## BaTe3 (P-421m), N on Te's site, site 4e at 0.2 0.7 0.5
r2SCAN+rVV10 with HSE06 band edges results
zero phonon line (electron capture at charge 0): 0.84 eV
relaxation energy (electron capture at charge 0): 0.20 eV
mean phonon energy (electron capture at charge 0): 39 meV
classical barrier to nonradiative capture (electron capture at charge 0): 0.50 eV
emission peak if radiative (electron capture at charge 0): 0.64 eV
emission width at 300 K (electron capture at charge 0): 0.26 eV